Within r2SCAN meta-GGA, Li3AlP2 in Cmce is found to have a hydrogenic donor binding energy of 58.1 meV, an orbit radius of a donor electron in the hydrogenic model of 11.7 Å and a static relative permittivity ε<sub>r</sub> screening a point charge of 10.4.
Within r2SCAN+rVV10, Bi3SbS6 in P21/m is found to have a hydrogenic donor binding energy of 1.8 meV, an orbit radius of a donor electron in the hydrogenic model of 75.1 Å and a static relative permittivity ε<sub>r</sub> screening a point charge of 57.2.
Within r2SCAN meta-GGA, indium(III) phosphate in I4<sub>1</sub>/amd, No. 141 is found to have a hydrogenic donor binding energy of 77.99 meV, an orbit radius of a donor electron in the hydrogenic model of 10.0 Å and a static relative permittivity ε<sub>r</sub> screening a point charge of 9.4.
Within r2SCAN+rVV10, Zn<sub>2</sub>Sb<sub>3</sub>I in C2/c, No. 15 is found to have a hydrogenic donor binding energy of 15.1 meV, an orbit radius of a donor electron in the hydrogenic model of 31.3 Å and a static relative permittivity ε<sub>r</sub> screening a point charge of 15.2.
NaTbS2 in R-3m was studied in r2SCAN meta-GGA, where its hydrogenic donor binding energy equals 73.61 meV, its orbit radius of a donor electron in the hydrogenic model equals 7.8 Å and its static relative permittivity ε<sub>r</sub> screening a point charge equals 12.6.
Cd<sub>5</sub>Be<sub>2</sub>O<sub>7</sub> in Cc, No. 9 was studied in r2SCAN meta-GGA, where its hydrogenic donor binding energy equals 30.2 meV, its orbit radius of a donor electron in the hydrogenic model equals 22.2 Å and its static relative permittivity ε<sub>r</sub> screening a point charge equals 10.7.
ScWN3 in C2/c was studied in r2SCAN meta-GGA, where its hydrogenic donor binding energy equals 83.7 meV, its orbit radius of a donor electron in the hydrogenic model equals 5.1 Å and its static relative permittivity ε<sub>r</sub> screening a point charge equals 16.9.
rocksalt barium monoxide was studied in r2SCAN meta-GGA, where its hydrogenic donor binding energy equals 3.7 meV, its orbit radius of a donor electron in the hydrogenic model equals 33.2 Å and its static relative permittivity ε<sub>r</sub> screening a point charge equals 59.3.
Ca<sub>3</sub>GeSe<sub>2</sub>S<sub>2</sub> in R-3m, No. 166 was studied in r2SCAN+rVV10, where its hydrogenic donor binding energy equals 8.5 meV, its orbit radius of a donor electron in the hydrogenic model equals 22.2 Å and its static relative permittivity ε<sub>r</sub> screening a point charge equals 38.4.
Within r2SCAN+rVV10, Zn2SbI in I-42d is found to have a hydrogenic donor binding energy of 12.0 meV, an orbit radius of a donor electron in the hydrogenic model of 47.7 Å and a static relative permittivity ε<sub>r</sub> screening a point charge of 12.5.
Within r2SCAN meta-GGA, Zn<sub>3</sub>Ga<sub>4</sub>N<sub>6</sub> in P6<sub>3</sub>mc, No. 186 is found to have a hydrogenic donor binding energy of 8.6 meV, an orbit radius of a donor electron in the hydrogenic model of 57.5 Å and a static relative permittivity ε<sub>r</sub> screening a point charge of 14.6.
Li<sub>2</sub>In<sub>2</sub>TeSe<sub>3</sub> in Pm, No. 6 was studied in r2SCAN+rVV10, where its hydrogenic donor binding energy equals 3.9 meV, its orbit radius of a donor electron in the hydrogenic model equals 49.3 Å and its static relative permittivity ε<sub>r</sub> screening a point charge equals 37.6.
Within r2SCAN meta-GGA, AcZrO<sub>2</sub>N in Pna2<sub>1</sub>, No. 33 is found to have a hydrogenic donor binding energy of 9.5 meV, an orbit radius of a donor electron in the hydrogenic model of 16.2 Å and a static relative permittivity ε<sub>r</sub> screening a point charge of 46.2.
Within r2SCAN+rVV10, CdZnIn4Se4S4 in Pm is found to have a hydrogenic donor binding energy of 18.5 meV, an orbit radius of a donor electron in the hydrogenic model of 35.7 Å and a static relative permittivity ε<sub>r</sub> screening a point charge of 10.9.
Sr3Ga2Ge4O14 in P321 was studied in DFT (PBEsol), where its hydrogenic donor binding energy equals 44.7 meV, its orbit radius of a donor electron in the hydrogenic model equals 13.1 Å and its static relative permittivity ε<sub>r</sub> screening a point charge equals 12.4.
Within r2SCAN+rVV10, Ag<sub>2</sub>In<sub>2</sub>Te<sub>3</sub>S in C2, No. 5 is found to have a hydrogenic donor binding energy of 7.8 meV, an orbit radius of a donor electron in the hydrogenic model of 77.1 Å and a static relative permittivity ε<sub>r</sub> screening a point charge of 11.9.